SiMe2(NMe2)2 adsorbed on bare NiAl(110) (coverage 1.08 per nm², intact) was studied in rev-vdW-DF2 (remark: the same calculation in r2SCAN+rVV10 missed its lab check), where its adsorption energy (negative if bound) equals -1.02 eV. Within HSE06-D3//r²SCAN+rVV10, TiCl4/bixbyite-Y2O3(111) (clean surface) (molecular adsorption, coverage 0.52 nm⁻²) (remark: not checked against measurements; at best metastable, as a reacted form is lower in r2SCAN+rVV10) is found to have an adsorption energy (negative if bound) of -4.02 eV. Al(CH3)Cl2 on Al-terminated θ-CuAl2(001) was studied in r²SCAN+rVV10//rev-vdW-DF2 (remark: the same calculation in rev-vdW-DF2 missed its lab check), where its adsorption energy E_ads (negative = bound) equals -1.63 eV and its formation energy w.r.t. Al(s) + CH4(g) + HCl(g) + H2(g) equals -3.18 eV. Within RPBE-D3//r²SCAN+rVV10, MoCl5 on Si(100)-(2×1) with each dimer atom capped by a single Cl (molecular adsorption, coverage 0.85 nm⁻²) (remark: not checked against measurements) is found to have an adsorption energy (negative if bound) of -0.38 eV. MoCl5 adsorbed on bare Cu(111) (coverage 1.14 per nm², intact) was studied in vdW-DF2 (remark: the same calculation in r2SCAN+rVV10 missed its lab check), where its adsorption energy (negative if bound) equals -1.83 eV. Within rev-vdW-DF2//r²SCAN+rVV10, NH3 on Ge(100)-(2×1) where every dimer carries one OH on one atom and one H on the other, the OH always on the same side of the row (molecular adsorption, coverage 0.78 nm⁻²) (remark: not checked against measurements) is found to have an adsorption energy (negative if bound) of -0.66 eV. HfI4 on an a-Al2O3 surface with an OH density of 7.2 nm⁻² (molecular adsorption, coverage 0.90 nm⁻²) was studied in r²SCAN+rVV10 (remark: not checked against measurements; one small patch, and a learned potential made the glass; the surface is metastable, as it has a lower form; a bond of the surface opens), where its adsorption energy (negative if bound) equals -2.28 eV. Within vdW-DF2, methyl alcohol adsorbed on an uncovered cobalt (0001) surface (molecular adsorption, coverage 1.19 nm⁻²) (remark: the same calculation in r2SCAN+rVV10 missed its lab check) is found to have an adsorption energy (negative if bound) of -0.42 eV. CF2 adsorbed on bare Mo(110) (coverage 0.89 per nm², intact) was studied in vdW-DF2 (remark: the same calculation in r2SCAN+rVV10 missed its lab check; at best metastable, as a reacted form is lower in r2SCAN+rVV10), where its adsorption energy (negative if bound) equals -2.01 eV. AlH3(N(CH3)3) adsorbate on the Al-terminated (110) surface of Al3Ti was studied in r²SCAN+rVV10//rev-vdW-DF2 (remark: the same calculation in rev-vdW-DF2 missed its lab check), where its adsorption energy E_ads (negative = bound) equals -1.67 eV and its formation energy w.r.t. Al(s) + CH4(g) + NH3(g) + H2(g) equals 1.26 eV. Within rev-vdW-DF2, NH2 on the clean Ta-terminated (0001) surface of θ-TaN (molecular adsorption, coverage 1.12 nm⁻²) (remark: the same calculation in r2SCAN+rVV10 missed its lab check; the surface is metastable, as it has a lower form; at best metastable, as a reacted form is lower in r2SCAN+rVV10) is found to have an adsorption energy (negative if bound) of -4.48 eV. GaMe3 adsorbed on α-cristobalite SiO2(101) with 4.9 single silanols per nm² (coverage 0.61 per nm², intact) was studied in RPBE-D3//r²SCAN+rVV10 (remark: the same calculation in r2SCAN+rVV10 missed its lab check), where its adsorption energy (negative if bound) equals -0.56 eV.